Calculated properties

We ran DFT (r2SCAN) on CaAu2In4 (Cmmm) and found that its Vzz at the Au nucleus is -22.3 ×10²¹ V/m² and its η of the EFG at Au is 0.25.

We ran DFT (r2SCAN) on HfZr2Au (P4/mmm) and found that its Vzz at the Hf nucleus is -1.12 ×10²¹ V/m², its Hf NQCC (absolute value) is 91.2 MHz and its highest NQR transition frequency for Hf is 19.5 MHz.

We ran DFT (r2SCAN) on ZrPtCu (I4mm) and found that its Vzz at the Zr nucleus is -0.26 ×10²¹ V/m², its Zr NQCC (absolute value) is 1.10 MHz, its highest NQR transition frequency for Zr is 0.329 MHz, its Vzz at the Pt nucleus is -17.0 ×10²¹ V/m² and its η of the EFG at Pt is 0.00.

When HfCuAu (P4/mmm) is calculated with DFT (r2SCAN), the Vzz at the Cu nucleus is -0.05 ×10²¹ V/m², the Cu NQCC (absolute value) is 0.249 MHz, the highest NQR transition frequency for Cu is 0.125 MHz, the Vzz at the Au nucleus is 2.61 ×10²¹ V/m² and the η of the EFG at Au is 0.00.

We ran DFT (r2SCAN) on CuAgAuZn3 (P21/m) and found that its Vzz at the Au nucleus is 8.76 ×10²¹ V/m², its η of the EFG at Au is 0.85, its Au NQCC (absolute value) is 116 MHz and its highest NQR transition frequency for Au is 64.6 MHz.

When SrMg2PtGa (I4mm) is calculated with DFT (r2SCAN), the Vzz at the Pt nucleus is -15.3 ×10²¹ V/m² and the η of the EFG at Pt is 0.00.

When Tl2Ba4Cu2HgO10 (I4/mmm) is calculated with r2SCAN+U, the Vzz at the Hg nucleus is -79.0 ×10²¹ V/m², the η of the EFG at Hg is 0.00, the Hg NQCC (absolute value) is 739 MHz and the highest NQR transition frequency for Hg is 369 MHz.

We ran DFT (r2SCAN) on NaPr2OsO6 (P2_1/c) and found that its Vzz at the Os nucleus is 3.95 ×10²¹ V/m² and its η of the EFG at Os is 0.30.

We ran DFT (r2SCAN) on La4AuGeN (Cmcm) and found that its Vzz at the Au nucleus is 58.4 ×10²¹ V/m², its η of the EFG at Au is 0.04, its Au NQCC (absolute value) is 772 MHz and its highest NQR transition frequency for Au is 386 MHz.

When double perovskite LiLa2IrO6 is calculated with DFT (r2SCAN), the Vzz at the Ir nucleus is 23.1 ×10²¹ V/m², the η of the EFG at Ir is 0.22, the Ir NQCC (absolute value) is 455 MHz and the highest NQR transition frequency for Ir is 229 MHz.

When Ca2MnIr2 (C2/c) is calculated with DFT (r2SCAN), the Vzz at the Ir nucleus is -20.8 ×10²¹ V/m², the η of the EFG at Ir is 0.43, the Ir NQCC (absolute value) is 411 MHz and the highest NQR transition frequency for Ir is 212 MHz.

When LaPt3AuB (P6/mmm) is calculated with DFT (r2SCAN), the Vzz at the Pt nucleus is -14.6 ×10²¹ V/m², the η of the EFG at Pt is 0.98, the Vzz at the Au nucleus is -25.5 ×10²¹ V/m², the η of the EFG at Au is 0.00, the Au NQCC (absolute value) is 338 MHz and the highest NQR transition frequency for Au is 169 MHz.

We ran DFT (r2SCAN) on Sr2PtZn2 (C2/m) and found that its Vzz at the Pt nucleus is -11.6 ×10²¹ V/m² and its η of the EFG at Pt is 0.58.

When Ni2IrPt3 (Cmmm) is calculated with DFT (r2SCAN), the Vzz at the Ir nucleus is 2.11 ×10²¹ V/m², the η of the EFG at Ir is 0.55, the Ir NQCC (absolute value) is 41.5 MHz and the highest NQR transition frequency for Ir is 21.8 MHz.

We ran DFT (r2SCAN) on Mg3PtIn3 (P6_3/mmc) and found that its Vzz at the Pt nucleus is -4.98 ×10²¹ V/m² and its η of the EFG at Pt is 0.00.

We ran DFT (r2SCAN) on FeNi2Pt (P4/mmm) and found that its Vzz at the Pt nucleus is 0.16 ×10²¹ V/m² and its η of the EFG at Pt is 0.00.

When MnNi2Pt (I-4m2) is calculated with DFT (r2SCAN), the Vzz at the Pt nucleus is -1.34 ×10²¹ V/m² and the η of the EFG at Pt is 0.00.

We ran DFT (r2SCAN) on La2RuIr3Ga4 (P-4m2) and found that its Vzz at the La nucleus is -1.29 ×10²¹ V/m², its η of the EFG at La is 0.55, its La NQCC (absolute value) is 6.41 MHz and its highest NQR transition frequency for La is 1.33 MHz.

We ran DFT (r2SCAN) on Ta4AuGaC2 (P-6m2) and found that its Vzz at the C nucleus is 0.07 ×10²¹ V/m².

We ran DFT (r2SCAN) on La6CoRh2Ir (R3) and found that its Vzz at the Ir nucleus is -13.3 ×10²¹ V/m² and its η of the EFG at Ir is 0.00.

When TiRh2Pt (P4/mmm) is calculated with DFT (r2SCAN), the Vzz at the Pt nucleus is -6.38 ×10²¹ V/m² and the η of the EFG at Pt is 0.00.

We ran DFT (r2SCAN) on Mg3Pt3Ga2 (P6_3/mcm) and found that its Vzz at the Pt nucleus is -8.45 ×10²¹ V/m² and its η of the EFG at Pt is 0.60.

When YPtZn4 (Cmcm) is calculated with DFT (r2SCAN), the Vzz at the Pt nucleus is -17.7 ×10²¹ V/m² and the η of the EFG at Pt is 0.30.

When CuAuF5 (P-1) is calculated with DFT (r2SCAN), the Vzz at the Au nucleus is -20.1 ×10²¹ V/m² and the η of the EFG at Au is 0.03.